cubic Y2O3 (Ia-3), Cl migration by the vacancy mechanism, path: the lowest for long-range travel, on O's site, paired with a vacancy of O, charge +1 by PBEsol (remark: a change of spin could lower the barrier; a rival form or path lies close; not checked against measurements) -> lowest principal value of the saddle's elastic dipole less the ground state's orientation average (positive if it expands the crystal) -6.9 eV, middle principal value of the saddle's elastic dipole less the ground state's orientation average (positive if it expands the crystal) 0.4 eV, highest principal value of the saddle's elastic dipole less the ground state's orientation average (positive if it expands the crystal) 11.4 eV
cubic BAs (F-43m), Ge migration by the vacancy mechanism, path: the lowest for long-range travel, on B's site, paired with a vacancy of B, charge -2 by HSE06 (remark: not checked against measurements) -> lowest principal value of the saddle's elastic dipole less the ground state's orientation average (positive if it expands the crystal) -4.2 eV, middle principal value of the saddle's elastic dipole less the ground state's orientation average (positive if it expands the crystal) 1.3 eV, highest principal value of the saddle's elastic dipole less the ground state's orientation average (positive if it expands the crystal) 9.4 eV
Ag (Fm-3m), Cr migration by the vacancy mechanism, path: the lowest for long-range travel, on Ag's site, paired with a vacancy of Ag by PBEsol (remark: a rival form or path lies close; this method missed its lab check) -> lowest principal value of the saddle's elastic dipole less the ground state's orientation average (positive if it expands the crystal) -0.3 eV, middle principal value of the saddle's elastic dipole less the ground state's orientation average (positive if it expands the crystal) 0.7 eV, highest principal value of the saddle's elastic dipole less the ground state's orientation average (positive if it expands the crystal) 5.9 eV
W (Im3̄m, cubic), v(W)-mediated Au(W) diffusion, path: the lowest for long-range travel by r²SCAN (remark: the same calculation in PBEsol missed its lab check) -> lowest principal value of the saddle's elastic dipole less the ground state's orientation average (positive if it expands the crystal) -3.1 eV, middle principal value of the saddle's elastic dipole less the ground state's orientation average (positive if it expands the crystal) 2.9 eV, highest principal value of the saddle's elastic dipole less the ground state's orientation average (positive if it expands the crystal) 6.8 eV
cubic InP (F4̄3m, cubic), hafnium interstitial migration, path: the lowest for long-range travel, charge +2 by PBEsol (remark: the same calculation in r2SCAN missed its lab check) -> lowest principal value of the saddle's elastic dipole less the ground state's orientation average (positive if it expands the crystal) -6.4 eV, middle principal value of the saddle's elastic dipole less the ground state's orientation average (positive if it expands the crystal) -1.7 eV, highest principal value of the saddle's elastic dipole less the ground state's orientation average (positive if it expands the crystal) 0.0 eV
HfSiO₄ (I4₁/amd, tetragonal), gold interstitial migration, path: the lowest for long-range travel along one line, charge +1 by HSE06 (remark: not checked against measurements) -> lowest principal value of the saddle's elastic dipole less the ground state's orientation average (positive if it expands the crystal) -2.5 eV, middle principal value of the saddle's elastic dipole less the ground state's orientation average (positive if it expands the crystal) -1.3 eV, highest principal value of the saddle's elastic dipole less the ground state's orientation average (positive if it expands the crystal) 2.5 eV
zinc-blende ZnS (F-43m), Al migration by the vacancy mechanism, path: the lowest for long-range travel, on Zn's site, paired with a vacancy of Zn, charge -1 by r²SCAN (remark: not checked against measurements) -> lowest principal value of the saddle's elastic dipole less the ground state's orientation average (positive if it expands the crystal) -5.2 eV, middle principal value of the saddle's elastic dipole less the ground state's orientation average (positive if it expands the crystal) -3.2 eV, highest principal value of the saddle's elastic dipole less the ground state's orientation average (positive if it expands the crystal) 1.8 eV
hexagonal GeO₂, boron interstitial migration, path: the lowest for long-range travel along one line, charge +3 by HSE06 (remark: depends on the cell's size; a rival form or path lies close; not checked against measurements) -> lowest principal value of the saddle's elastic dipole less the ground state's orientation average (positive if it expands the crystal) -3.6 eV, middle principal value of the saddle's elastic dipole less the ground state's orientation average (positive if it expands the crystal) 1.8 eV, highest principal value of the saddle's elastic dipole less the ground state's orientation average (positive if it expands the crystal) 6.4 eV
zinc-blende GaP (F-43m), S migration by the vacancy mechanism, path: the lowest for long-range travel, on P's site, paired with a vacancy of P, charge -2 by r²SCAN (remark: a rival form or path lies close; not checked against measurements) -> lowest principal value of the saddle's elastic dipole less the ground state's orientation average (positive if it expands the crystal) -23.0 eV, middle principal value of the saddle's elastic dipole less the ground state's orientation average (positive if it expands the crystal) 6.9 eV, highest principal value of the saddle's elastic dipole less the ground state's orientation average (positive if it expands the crystal) 9.1 eV
wurtzite BeO (P63mc), Pt migration by the interstitial mechanism, path: the lowest for long-range travel within one plane, charge 0 by PBEsol (remark: a rival form or path lies close; not checked against measurements) -> lowest principal value of the saddle's elastic dipole less the ground state's orientation average (positive if it expands the crystal) -5.2 eV, middle principal value of the saddle's elastic dipole less the ground state's orientation average (positive if it expands the crystal) -2.7 eV, highest principal value of the saddle's elastic dipole less the ground state's orientation average (positive if it expands the crystal) 5.9 eV
rock-salt TaC (Fm3̄m, cubic), v(Ta)-mediated Zr(Ta) diffusion, path: the lowest for long-range travel by r²SCAN (remark: a rival form or path lies close; not checked against measurements) -> lowest principal value of the saddle's elastic dipole less the ground state's orientation average (positive if it expands the crystal) 3.5 eV, middle principal value of the saddle's elastic dipole less the ground state's orientation average (positive if it expands the crystal) 10.9 eV, highest principal value of the saddle's elastic dipole less the ground state's orientation average (positive if it expands the crystal) 37.5 eV
zinc-blende GaAs, v(As)-mediated S(As) diffusion, path: the lowest for long-range travel, charge -2 by HSE06 (remark: a rival form or path lies close; the same calculation in r2SCAN missed its lab check) -> lowest principal value of the saddle's elastic dipole less the ground state's orientation average (positive if it expands the crystal) -22.5 eV, middle principal value of the saddle's elastic dipole less the ground state's orientation average (positive if it expands the crystal) 1.6 eV, highest principal value of the saddle's elastic dipole less the ground state's orientation average (positive if it expands the crystal) 5.5 eV
CaF2 (Fm-3m), Co migration by the interstitial mechanism, path: the lowest for long-range travel, charge +1 by r²SCAN (remark: the supercell may bias an open shell's anisotropy; not checked against measurements) -> lowest principal value of the saddle's elastic dipole less the ground state's orientation average (positive if it expands the crystal) 1.2 eV, middle principal value of the saddle's elastic dipole less the ground state's orientation average (positive if it expands the crystal) 8.4 eV, highest principal value of the saddle's elastic dipole less the ground state's orientation average (positive if it expands the crystal) 14.4 eV
rock-salt TiN (Fm-3m), V migration by the vacancy mechanism, path: the lowest for long-range travel, on Ti's site, paired with a vacancy of Ti by PBEsol (remark: a rival form or path lies close; not checked against measurements) -> lowest principal value of the saddle's elastic dipole less the ground state's orientation average (positive if it expands the crystal) 4.2 eV, middle principal value of the saddle's elastic dipole less the ground state's orientation average (positive if it expands the crystal) 5.8 eV, highest principal value of the saddle's elastic dipole less the ground state's orientation average (positive if it expands the crystal) 26.1 eV
anatase TiO₂, bromine interstitial migration, path: the lowest for long-range travel, charge +1 by PBEsol (remark: not checked against measurements) -> lowest principal value of the saddle's elastic dipole less the ground state's orientation average (positive if it expands the crystal) -6.5 eV, middle principal value of the saddle's elastic dipole less the ground state's orientation average (positive if it expands the crystal) 1.0 eV, highest principal value of the saddle's elastic dipole less the ground state's orientation average (positive if it expands the crystal) 16.8 eV
rock-salt MgO, manganese interstitial migration, path: the lowest for long-range travel, charge +2 by r²SCAN (remark: a rival form or path lies close; the supercell may bias an open shell's anisotropy; not checked against measurements) -> lowest principal value of the saddle's elastic dipole less the ground state's orientation average (positive if it expands the crystal) -18.1 eV, middle principal value of the saddle's elastic dipole less the ground state's orientation average (positive if it expands the crystal) 8.3 eV, highest principal value of the saddle's elastic dipole less the ground state's orientation average (positive if it expands the crystal) 10.7 eV
BN (F-43m), Br migration by the interstitial mechanism, path: the lowest for long-range travel, charge +1 by PBEsol (remark: not checked against measurements) -> lowest principal value of the saddle's elastic dipole less the ground state's orientation average (positive if it expands the crystal) -20.4 eV, middle principal value of the saddle's elastic dipole less the ground state's orientation average (positive if it expands the crystal) -0.9 eV, highest principal value of the saddle's elastic dipole less the ground state's orientation average (positive if it expands the crystal) 25.1 eV
C-type Sc₂O₃, phosphorus interstitial migration, path: the lowest for long-range travel, charge -1 by HSE06 (remark: a rival form or path lies close; not checked against measurements) -> lowest principal value of the saddle's elastic dipole less the ground state's orientation average (positive if it expands the crystal) -7.5 eV, middle principal value of the saddle's elastic dipole less the ground state's orientation average (positive if it expands the crystal) 0.1 eV, highest principal value of the saddle's elastic dipole less the ground state's orientation average (positive if it expands the crystal) 15.4 eV